AuInSn [Ima2]
functional: r2SCAN
lowest zone-centre optic mode frequency (negative when imaginary): 13.70 cm⁻¹

H6 Li2 Pt1 [Fm-3m], +1.2% equibiaxial strain in (001)
functional: PBEsol
lowest zone-centre optic mode frequency (negative when imaginary): 177.4 cm⁻¹
average high-frequency dielectric constant: 4.382
n<sub>∞</sub> (orientational average): 2.093
n<sub>e</sub> − n<sub>o</sub>: 0.001

AuCu3Zn4 [P4/mmm], +1.5% shear strain between [100] and [001]
functional: PBEsol
lowest zone-centre optic mode frequency (negative when imaginary): 81.86 cm⁻¹

HgZn4Te5 [R3m], +3% uniaxial strain along [1-100], other dimensions held
functional: PBEsol
lowest zone-centre optic mode frequency (negative when imaginary): 21.62 cm⁻¹

Cu2 In1 Ta1 [Fm-3m], +2% equibiaxial strain in (110)
functional: PET-OMat-S (machine-learned potential)
lowest zone-centre optic mode frequency (negative when imaginary): 121.8 cm⁻¹

Ga1 Sb1 Se2 Te1 [Cm]
functional: r2SCAN+D3(BJ)
lowest zone-centre optic mode frequency (negative when imaginary): 18.97 cm⁻¹

Al3 As2 Bi1 [Imm2]
functional: PBEsol
lowest zone-centre optic mode frequency (negative when imaginary): 52.90 cm⁻¹

Cd1 Pb1 S1 Te1 [Pmm2]
functional: PET-OMAD-S (machine-learned potential)
lowest zone-centre optic mode frequency (negative when imaginary): 38.29 cm⁻¹

O3 Si1 Zn1 [Pm-3m]
functional: MACE-MPA-0 (machine-learned potential)
lowest zone-centre optic mode frequency (negative when imaginary): -107.2 cm⁻¹

Ca3 O5 Si1 [P-43m], in the Ca<sub>3</sub>GeO<sub>5</sub> lattice
functional: PBEsol
lowest zone-centre optic mode frequency (negative when imaginary): 151.8 cm⁻¹
average high-frequency dielectric constant: 3.347
n<sub>∞</sub> (orientational average): 1.829
n<sub>e</sub> − n<sub>o</sub>: 0.000
lab value: unstrained Ca3 O5 Si1 (alite): refractive index 1.718 (at 589 nm); unstrained Ca3 O5 Si1 (hatrurite, R3m): size of the birefringence 0.006 (at 589 nm, approximate value, natural mineral)

Se3 Te1 Zn4 [Cm]
functional: r2SCAN
lowest zone-centre optic mode frequency (negative when imaginary): 48.74 cm⁻¹

SnGeTiO6 [P312], on the lattice of SnGeSiO6
functional: revPBE0
lowest zone-centre optic mode frequency (negative when imaginary): 117.2 cm⁻¹

Hf3 O1 Zr1 [Pm-3m]
functional: PBEsol
lowest zone-centre optic mode frequency (negative when imaginary): 113.3 cm⁻¹
EPC constant λ: 0.382
electronic mean free path at T = 300 K: 6.369 nm

Al1 N3 Sc2 [I4/mmm], under 4.5 GPa pressure
functional: HSE06
lowest zone-centre optic mode frequency (negative when imaginary): 116.9 cm⁻¹

Ge1 K2 Mg1 Te4 [I-42m], in the K<sub>2</sub>MgSnTe<sub>4</sub> lattice
functional: PET-OMAD-S (machine-learned potential)
lowest zone-centre optic mode frequency (negative when imaginary): 48.00 cm⁻¹

FeSi-type RuSi [P2<sub>1</sub>3], +3% axial strain in the [001] direction
functional: r2SCAN
lowest zone-centre optic mode frequency (negative when imaginary): 163.6 cm⁻¹

Al1 As1 Ge1 Se1 [P3m1]
functional: MACE-MPA-0+D3(BJ) (machine-learned potential)
lowest zone-centre optic mode frequency (negative when imaginary): 52.03 cm⁻¹

Mn1 S2 [R-3m], +3.6% equibiaxial strain in (0001)
functional: rVV10
lowest zone-centre optic mode frequency (negative when imaginary): 237.2 cm⁻¹

BeHg2Zn2Se5 [I-4m2], +2.4% uniaxial strain along [100], other dimensions held
functional: PBEsol
lowest zone-centre optic mode frequency (negative when imaginary): 25.14 cm⁻¹

Mg3Pt4Zn [I4/mmm]
functional: PET-OMAD-S (machine-learned potential)
lowest zone-centre optic mode frequency (negative when imaginary): 78.15 cm⁻¹

Lu1 O4 Ta1 [P2/c], +0.8% axial strain in the [010] direction
functional: PET-MAD-S 1.6 (machine-learned potential)
lowest zone-centre optic mode frequency (negative when imaginary): 94.96 cm⁻¹

Cu2 Hg1 S4 Si1 [Pc], sheared by +4.5% between the [001] and [010] axes
functional: r2SCAN
lowest zone-centre optic mode frequency (negative when imaginary): 38.34 cm⁻¹

rutile VO<sub>2</sub> [P4<sub>2</sub>/mnm], under 5 GPa pressure
functional: r2SCAN
lowest zone-centre optic mode frequency (negative when imaginary): -277.5 cm⁻¹

Sn1 Y1 Zr1 [P4/nmm], in the YZrBi lattice
functional: HSE06
lowest zone-centre optic mode frequency (negative when imaginary): 83.54 cm⁻¹